{"compound": "c-boron nitride", "system": "H_i–V_N complex, charge 0, C3v symmetry, local vibrational mode: the only one, mainly a stretch of B-H", "method": "DFT-r2SCAN", "mode frequency (harmonic) [cm⁻¹]": 3234, "harmonic vibrational frequency of the deuterated defect (H → D) [cm⁻¹]": 2370, "harmonic local vibrational mode (LVM) frequency with B-10 instead of B-11 at a site 1.10 Å away from the defect's H atom [cm⁻¹]": 3245}
{"compound": "sapphire (aluminum oxide)", "system": "V_O–N_O complex, total magnetic moment 1 μB for q = +2 and 0 μB for q = +1, metastable configuration at q = +2", "method": "HSE06 + one-dimensional multiphonon theory", "remark": "such values missed their lab check badly, and real capture can be far faster", "direct MPE hole capture cross section at room temperature (initial charge +1) [cm²]": 1.2e-17, "direct MPE hole capture cross section at 150 K (initial charge +1) [cm²]": 1.6e-18, "direct MPE hole capture cross section at 450 K (initial charge +1) [cm²]": 2.8e-17, "C_p (300 K, direct multiphonon capture, defect charge q = +1 before capture) [cm³/s]": 9.2e-11, "thermal activation energy of σ_p near 300 K, hole capture by the defect in charge state +1 [eV]": 0.06}
{"compound": "near-interface N_O plus H in an a-HfO2/a-InGa3Zn2O8 stack", "system": "0.6 angstroms inside the InGa3Zn2O8 (amorphous) from interface 1", "method": "HISS", "remark": "one site in one model; a metastable level in HSE06; the passivant doesn't stay bonded at the defect; the same calculation in HSE06 missed its lab check", "(+1/0) charge transition level above the VBM of amorphous InGa3Zn2O8 [eV]": 2.08}
{"compound": "Si0.5Ge0.5(100)-(2×1), with one H on each dimer atom, then modified (H replaced by F: 0.8 per nm²)", "system": "recoil ejection of SiF from the surface, kick along the outward normal to the group SiF as a whole, which has 2 Si-Si and 1 Si-Ge bonds to the surface and whose Si lies 1.57 Å below the highest atom, 1.22 nm² cell at 0 K", "method": "DFT-r2SCAN", "remark": "not checked against measurements", "single-point removal energy of neutral SiF with no geometry optimization [eV]": 6.26}
{"compound": "O vacancy near the a-Al2O3/SnO(001) interface", "system": "distance to interface 2 = 1.5 Å, in a-Al2O3, Al coordination number 3", "method": "r2SCAN+rVV10", "remark": "one site in one model; a lower structure may be missing; the same calculation in HSE06 missed its lab check", "Hubbard U of the defect level, U_eff, with q = +1 as the middle charge state [eV]": 0.08}
{"compound": "gaseous AlH2(tBu)", "system": "name: (tert-butyl)dihydridoaluminium", "method": "binary-encounter-Bethe (BEB) theory on G0W0 levels//ωB97X-D3(BJ)", "remark": "not checked against measurements", "energy of the electron-impact ionisation cross-section maximum [eV]": 66}
{"compound": "gaseous Ru(cod)(CO)3", "system": "name: tricarbonyl(1,5-cyclooctadiene)ruthenium", "method": "binary-encounter-Bethe (BEB) theory on G0W0 levels//ωB97X-D3(BJ)", "remark": "not checked against measurements", "total electron-impact ionization cross section at 8 eV [Å²]": 0.0865, "total electron-impact ionization cross section at 10 eV [Å²]": 0.986, "total electron-impact ionization cross section at 12 eV [Å²]": 2.62, "total electron-impact ionization cross section at 15 eV [Å²]": 5.96, "total electron-impact ionization cross section at 20 eV [Å²]": 13.5, "total electron-impact ionization cross section at 30 eV [Å²]": 25.0}
{"compound": "TiSi2(001) (Strukturbericht C54, clean surface)", "system": "surface Ti atom (bonded to H and 8 Si; 0.1 Å below the adsorbate-free surface's top heavy atom) beside reacted AlHMe2 (split into C2H6Al (on Si and Ti) and H (on Si and Ti)), coverage = 0.64/nm2", "method": "r2SCAN+rVV10", "remark": "the thin slab distorts; the surface is metastable, as it has a lower form; other products may be lower", "Ti-H bond distance [Å]": 1.92, "minimum Ti–Si bond length [Å]": 2.50, "d_max(Ti–Si) [Å]": 2.82}